Simulation summary

We ran r2SCAN meta-GGA on the (0001) Ca2YN2 surface (No. 166) and found that its surface energy is 0.54 J/m2.
We ran r2SCAN+rVV10 on the (1 0 0) Zn2BeSe3 surface (No. 44) and found that its surface energy is 0.60 J/m2.